We ran harmonic transition-state theory on r2SCAN+rVV10//rev-vdW-DF2 on the reaction Ru(CH2CHCH2)2(cod)* + O* → Ru(CH2CHCH2)(cod)* + CH2CHCH2O* on Ru(0001) precovered with 7.5 O per nm² (1.59 nm² cell, cod: 1,5-cyclooctadiene) (remark: the same calculation in rev-vdW-DF2 missed its lab check on clean surfaces' barriers; the barrier may be too high, as the path starts above the reactants' lowest state; only an estimate, as no saddle converged; may be too fast, as any rise to the separated fragments isn't counted) and found that its log10 of the forward reaction rate per site in s⁻¹ at unit coverages and 200 °C is -6.1, its log10 of the forward reaction rate per site in s⁻¹ at unit coverages and 300 °C is -2.7 and its log10 of the forward reaction rate per site in s⁻¹ at unit coverages and 400 °C is -0.4. We ran r2SCAN on a phosphorus-for-germanium substitution (PGe) in zincblende SiGe (F4̄3m, cubic) (an ordered alloy, charge +1, Td symmetry, local vibrational mode: the highest of 2, 3-fold degenerate) and found that its fraction of the mode's kinetic energy localized on the defect's P atom is 0.17, its maximum kinetic energy distribution (KED) fraction among the 4 silicon atoms 2.36 Å from the defect's phosphorus is 0.09, its fraction of the mode's kinetic energy on a Si atom 2.36 Å from the defect's P atom (2nd largest fraction among 4 such atoms) is 0.09, its 3rd largest fractional contribution to the mode kinetic energy among the 4 Si neighbors 2.36 Å away from the P of the defect is 0.09 and its squared amplitude of the normalized mass-weighted eigenvector on a Si atom 2.36 Å from the defect P, 4th largest of 4 such values is 0.08. When Hf(cyclo[C(CH2)CHCHCHCH]) adsorbed on Hf/N-terminated HfN(100) is calculated with rev-vdW-DF2 (remark: this method missed its lab check), the E_form (ref. Hf(s), CH₄(g), H₂(g)) is 5.68 eV. When an O atom (bonded to 3 Hf at 2.04 to 2.15 Å; 4.3 Å into the amorphous HfO2 from the interface) in a stack of amorphous In₃GaZn₂O₈ capped with amorphous HfO₂ is calculated with PBEsol ΔSCF on HSE06 geometries (remark: atoms' shifts narrowly missed their lab check; one small model of the interface), the oxygen 1s binding energy minus its average over the interior of the amorphous HfO₂ layer is 0.08 eV, the initial-state ΔBE(O 1s) vs. mean line in the a-HfO₂ interior is 0.01 eV and the final-state term of ΔEB(O 1s) relative to the mean line inside the a-HfO₂ is 0.07 eV. We ran RPBE ΔSCF on r2SCAN+rVV10 geometries on an N atom (bonded to O and Co, and to 3 Mo of the surface) of intact adsorbed Co(CO)3(NO) on clean (110) surface of molybdenum (surface concentration Γ = 0.89 nm⁻²) (remark: not checked against measurements) and found that its N 1s CLS with the bare substrate's work function added, vs. gaseous Co(CO)₃(NO) (N site bonded to O and Co) is -4.82 eV. When the recoil ejection of HfF4 from the surface of reconstructed amorphous HfO₂ with F (HfF₄ incl. shared ligands, outward surface-normal kick, 2 Hf-O, 3 F-Hf surface bonds, Hf 1.90 Å below the top atom, 1.19 nm² cell, 0 K) is calculated with r2SCAN molecular dynamics (remark: not checked against measurements; may be off, as the trajectory didn't conserve energy well; a learned potential made the glass; the threshold for a recoil of one of its atoms alone could be quite different), the minimum recoil kinetic energy needed to escape the surface is 11.5 eV and the threshold recoil energy as a multiple of the removal energy without relaxation is 0.89. When interstitial O near the interface of HfO2/SiO2 on Si(001) (0.6 Å into the Si from interface 1, the upper (001) face of Si against SiO2, bonded to 2 Si at charge 0) is calculated with HSE06 (remark: one site in one model; shallow levels aren't counted; the defect moves or rebonds away from this site), the charge state stable for all Fermi levels in the Si band gap is 0.00 e. We ran optB88-vdW//rev-vdW-DF2 on dissociation of adsorbed HCl into Cl and H on the mixed Al/Co-terminated (110) surface of CoAl at a precoverage of 7.7 Cl per nm² (slab cell with a surface area of 0.91 nm²) (remark: not checked against measurements) and found that its ΔEr (each adsorbed species calculated separately) is -1.18 eV. When a shorted capacitor of polar (Pca21) Hf0.5Zr0.5O2 (001) between Ti-ended TiN(111) electrodes (8 cation planes thick, ordered alloy, rock-salt TiN strained to fit the film, abrupt single-domain model, polarization counted from cubic fluorite, with 1/2 O added and 1/2 H added for each outermost cation at its top interface, polarized away from the top interface) is calculated with RPBE on r2SCAN+rVV10 geometries (remark: not checked against measurements; the film became distorted at an interface; the reference film became distorted at an interface), the change in conduction band offset at the top electrode relative to the stoichiometric interface is -0.13 eV. We ran r2SCAN+rVV10 on an orthorhombic (Pca2_1) HfO₂(001) ferroelectric capacitor with Mo(110) electrodes at zero bias (8 cation planes thick, bcc Mo strained to fit the film, abrupt single-domain model, polarization counted from cubic fluorite, with 1/2 O added for each outermost cation at its top interface, at the bottom electrode) (remark: this method missed its lab check; includes any change in the interface's bonding) and found that its change in electron barrier height on polarisation reversal (pointing away from the electrode minus towards it) is -0.55 eV and its effective screening length λ_eff is -0.043 Å. We ran r2SCAN+rVV10 on the band of the Si-O stretch of OH bonded to Si (the lower in wavenumber of 2 such; one mode per cell) at the reacting site before the step O-Hf(C5H5)(NMe2)2* → O-HfH(C5H5)(NMe2)* + MeN=CH2 (earlier: HfCp(NMe2)3 binds at O-H and loses NMe2 as HNMe2) on α-cristobalite SiO₂(101) surface with 4.9 single silanol groups per nm² (1.6 nm² per periodic cell) (remark: not checked against measurements) and found that its IR intensity per cell with the field normal to the surface is 29 km/mol. When CoSi₂(110) slab with Co/Si termination carrying adsorbed Co(CH₃C(O)CC(CH₃)O) is calculated with rev-vdW-DF2, the largest Co-C bond length inside the adsorbate is 2.30 Å. We ran LAK on r2SCAN geometries on an O atom (bonded to 1 In and 2 Ga; 3.37 Å from the defect) at an O vacancy (charge +2; the missing O was bonded to 2 In and 2 Ga; nearest metals In at 2.1 Å, Ga at 2.2 Å, In at 2.2 Å, Ga at 2.5 Å and Ga at 3.7 Å) in amorphous indium-gallium oxide (2:1 In:Ga) (remark: such values missed their lab check; a learned potential made the glass) and found that its nuclear quadrupole coupling constant C_Q of ¹⁷O is 2.79 MHz. When migration of the cobalt interstitial in fluorite calcium fluoride (path: the lowest for long-range travel, charge +1) is calculated with HSE06 (remark: not checked against measurements), the migration barrier is 1.70 eV and the migration volume (positive if pressure raises the barrier) is 15.3 Å^3. When a metal with a share of the trapped electrons at an O vacancy holding one H (charge -1; with two electrons trapped on metals) in amorphous InGaZnO₄ cooled from the melt at 3 K/ps is calculated with LAK on r2SCAN geometries (remark: such values missed their lab check, which had only other elements; a learned potential made the glass; some sites may ionize in a larger cell; some sites include a lasting rearrangement of the glass; most sites are probably less stable than at charge +1), the site-averaged magnitude of C_Q for ¹¹⁵In (23 sites with In in that position) is 259 MHz, the smallest absolute ¹¹⁵In quadrupole coupling constant C_Q among 23 sites where the atom is In is 118 MHz, the unsigned quadrupolar coupling C_Q of the ¹¹⁵In nucleus, greatest value among 23 sites where the species is In is 422 MHz, the 1σ dispersion in the magnitude of C_Q (e²qQ/h) for ¹¹⁵In over 23 indium sites is 94 MHz, the ¹¹⁵In C_Q magnitude (mean of the 6 sites with 3 O neighbors) is 339 MHz and the ¹¹⁵In C_Q magnitude (mean of the 6 sites with 4 O neighbors) is 247 MHz. When a silicon–oxygen divacancy (VSi–VO) in zircon (ZrSiO₄) (charge -1, spin 1/2, about C1 symmetry, nucleus: Si with 4 O at 1.62 to 1.63 Å, 3.74 Å from the atom with the most spin) is calculated with DD-PBE0 on HSE06 geometries (remark: this charge is never the stable one; the isotropic part lacks core polarization), the A_iso(²⁹Si) is -24.6 MHz and the anisotropic HF interaction constant b for ²⁹Si (defined by A∥ = a + 2b) is -2.74 MHz. We ran r2SCAN+rVV10 on a shorted FeCAP made of (001)-oriented Pca21 HfO₂ and (0001)-oriented, zirconium-terminated ZrB₂ electrodes (8 cation planes thick, AlB2-type ZrB2 strained to fit the film, abrupt single-domain model, polarization counted from cubic fluorite, at the interface that the polarization points away from) (remark: not checked against measurements) and found that its interfacial separation (outermost film cations to first electrode plane) is 2.96 Å, its buckling of the first electrode layer is 0.15 Å, its areal Bader charge density of the nearer half of the electrode is 6.22 e/nm², its Bader atomic charge averaged over the film's outermost O atoms is -1.40 e and its Δz_max of the film's O beyond its outermost cations is 1.63 Å. We ran rev-vdW-DF2 + harmonic transition-state theory on P penetration into stepped Rh(211) (phosphorus at 1.4 atoms/nm², surface-to-subsurface, from the lowest-energy surface site to the lowest-energy site 2.15–4.3 Å deep) (remark: not checked against measurements; a lower route may have been missed) and found that its log₁₀ k (T = 200 °C, k in s⁻¹) is -31.4, its log₁₀ k (T = 300 °C, k in s⁻¹) is -23.8 and its log₁₀ k (T = 400 °C, k in s⁻¹) is -18.4. When an O atom (of a hydroxyl; neighbours Zn at 2.05 Å (which has 4 O), In at 2.16 Å (4 O); H at 0.968 Å; 0.97 Å from the defect) at interstitial H (charge -1; as a hydroxyl; nearest metals Zn at 2.4 Å, Zn at 2.5 Å, In at 2.6 Å, Ga at 2.9 Å and Ga at 3.3 Å) in amorphous In-Ga-Zn oxide (In:Ga:Zn = 2:3:1) is calculated with LAK ΔSCF on r2SCAN geometries (remark: a learned potential made the glass; metals trap two of the electrons, and in HSE06 such forms are almost never as stable as charge +1; includes a lasting rearrangement of the glass; without the cell's charged background, about 0.2 eV higher per unit of positive charge), the O 1s binding energy relative to the average for oxygen in the defect-free film is 0.57 eV. We ran HSE06 on the oxygen vacancy near the interface between Al₂O₃ and In-terminated InP(001) (5.8 Å into the amorphous Al2O3 from interface 1, the upper cation-terminated (001) face of InP against Al2O3, at a site bonded to 3 Al) (remark: one site in one model; one charge is only metastable; a nearby site is lower; a lower state of another sort isn't counted; not converged with the cell's size; a lower structure may be missing; this method missed its lab check; includes rebonding) and found that its vertical CTL from q = +1 to q = +2 with respect to the InP VBM is 0.43 eV, its energy gained by relaxing the defect in charge state +2 from the geometry of charge state +1 is 2.05 eV and its mass-weighted structural difference between the equilibrium geometries in charge states +2 and +1 is 20.8 amu^½ Å. When an O atom (bonded to 3 Ga; 3.04 Å from the defect) at an O vacancy (charge 0; the missing O was bonded to 3 Ga; nearest metals Ga at 1.5 Å, Ga at 1.8 Å, Ga at 2.4 Å, Zn at 3.2 Å and Ga at 3.5 Å) in amorphous gallium-zinc oxide (5:1 Ga:Zn) is calculated with LAK on r2SCAN geometries (remark: such values missed their lab check; a learned potential made the glass), the nuclear quadrupole coupling constant C_Q of ¹⁷O is 5.17 MHz. We ran r2SCAN on tungsten (Pm3̄n, cubic) (A15 phase, under uniaxial tensile stress along [110]) and found that its Cauchy stress at 15% tensile strain is 33.7 GPa. When the gas-phase protolysis MoH(NH2)Cp2 + NH3 → Mo(NH2)2Cp2 + H2 is calculated with transition-state theory with Eckart tunneling on ωB97M-V//ωB97X-D3(BJ) (remark: this method missed its lab check on rates), the log10 k at 100 °C (high-pressure limit, k in cm³ molecule⁻¹ s⁻¹) is -39.6, the log10 k at 200 °C (high-pressure limit, k in cm³ molecule⁻¹ s⁻¹) is -34.1, the log10 k at 300 °C (high-pressure limit, k in cm³ molecule⁻¹ s⁻¹) is -30.4 and the log10 k at 400 °C (high-pressure limit, k in cm³ molecule⁻¹ s⁻¹) is -27.8. When La,W-codoped polar orthorhombic Hf₀.₅Zr₀.₅O₂ (Pca2₁) with 6.25% La and 3.12% W on the cation sites (zero stress, single Zr₁₅Hf₁₄La₂WO₆₄ SQS, homogeneous polarization switching via the tetragonal phase) is calculated with r2SCAN+rVV10 (remark: not checked against measurements), the switching barrier Eb is 36.1 meV per formula unit, the total energy change on polarization reversal with the dopant configuration frozen is -9.9 meV per formula unit and the half of the polarisation reversal 2P_s along the c-axis is 51.0 μC cm⁻².